| compound | space group | system | method | remark | result | lab value |
|---|---|---|---|---|---|---|
| ScAuAg | I4mm | [110] axis strained uniaxially by -2% | r2SCAN meta-GGA | - | mean ε_trans 0.445 % | - |
| MnCo2Pb | Fm-3m | - | GGA-PBEsol | - | C12 145.2 GPa; C44 93.37 GPa; maximum site-projected spin moment 3.253 μB; Poisson's ratio ν_H in the Hill approximation 0.327; longitudinal sound velocity v_l (polycrystalline) 4.756 km s⁻¹; transverse wave speed c_T in a polycrystalline solid 2.412 km s⁻¹ | - |
| MgAu2GeO4 | I-4 | on the lattice of MgAg2GeO4 | optB88-vdW | - | calculated VBM–CBM gap 0.0 eV | - |
| ScSiSe3 | R-3 | - | GW (G0W0@HSE06) | - | calculated VBM–CBM gap 2.6 eV | - |
| Mg2Be4S3Se3 | P3m1 | - | HSE06 hybrid DFT | - | V/N 18 Å³ per atom | - |
| ordered Hf1.5Zr0.25Ti0.25Rh | I4mm | - | PET-MAD-S 1.6 (machine-learned potential) | - | bulk modulus 128 GPa | - |
| Y2Si | R-3m | - | PET-OMat-S (machine-learned potential) | - | V/N 30 Å³ per atom | - |
| AgGaSn2 | P4/mmm | - | r2SCAN meta-GGA | doubtful | avg. Fermi velocity v_F 9.253 10⁵ m/s | - |
| SnC | P4_2/mnm | ε = +1% along [001], all other strain components zero | GGA-PBEsol | doubtful | mean high-frequency relative permittivity 9.694; mean long-wavelength refractive index 3.114 | - |
| Zr3AuZn2 | P4/mmm | - | GGA-PBEsol | - | product of resistivity and electron mean free path along the c direction 19.65 10⁻¹⁶ Ω m² | - |
| HgTlF6 | P-1 | - | r2SCAN+D3(BJ) | - | a 4.888 Å; cell length b 5.339 Å; c lattice constant 5.918 Å; mass per unit volume 7.000 g/cm^3; mean distance to the closest neighbouring atom 2.064 Å | - |
| W3Ge5As | C2 | - | GGA-PBEsol | - | Debye temperature from elastic constants 356.9 K | - |
| Al | - | - | GGA-PBEsol | - | dimensionless electron–phonon coupling λ_el-ph 0.418; electron mean free path λ (300 K) 22.38 nm | electron–phonon coupling constant = 0.4 (approximate) |
| CsBrF2 | Pnnm | - | DSH | - | calculated VBM–CBM gap 8.3 eV | - |
| CsCl-type CsI | Pm-3m | - | DFT-LDA | - | Poisson's ratio ν_H in the Hill approximation 0.252; longitudinal sound velocity v_l (polycrystalline) 2.450 km s⁻¹; transverse wave speed c_T in a polycrystalline solid 1.410 km s⁻¹; Debye temperature from elastic constants 133.2 K | Poisson's ratio = 0.26 (CsCl type), longitudinal speed of sound = 2.225 km/s (CsCl type, 286 K, Hill average from single-crystal constants, ultrasonic pulse), transverse speed of sound = 1.276 km/s (CsCl type, 286 K, Hill average from single-crystal constants, ultrasonic pulse), Debye temperature = 120 K (CsCl type, calorimetric) |
| HfCu2In | Fm-3m | - | r2SCAN meta-GGA | doubtful: two programs disagree under PBEsol | dimensionless electron–phonon coupling λ_el-ph 0.298 | - |
| LaAu2Cd2 | Fmmm | - | r2SCAN meta-GGA | - | V/N 23 Å³ per atom | - |
| Hf5Ni3 | P4/mmm | - | HSE06 hybrid DFT | - | minimum optical phonon frequency ω_min at the Γ point (imaginary modes negative) 28.59 cm⁻¹ | - |
| ZrGeSb | P4/nmm | [001] axis strained uniaxially by +2% | DFT-LDA | - | average DOS within approximately ±0.2 eV of the Fermi level 0.352 states/eV per atom; strain energy per atom 4.926 meV/atom; uniaxial stress (+ tensile, − compressive) 3.741 GPa | - |
| Ti4Mo | I4/m | - | RPA@r2SCAN | - | ΔE_f 0.0 eV atom⁻¹ | - |
| KZnP | P63/mmc | - | MACE-MPA-0 (machine-learned potential) | without LO-TO splitting | highest optical phonon frequency at Γ 280 cm⁻¹ | - |
| MgPt2Ga | I4/mmm | - | TPSS | - | ΔE_f -0.8 eV atom⁻¹ | - |
| Cs2YSbTe4 | P2/m | - | DFT-LDA | doubtful | conduction-band effective mass 0.21 m₀ | - |
| MgHf2Sn | P4/mmm | - | SCAN | doubtful: it includes the strain energy of another functional's geometry | ΔE_f -0.2 eV atom⁻¹ | - |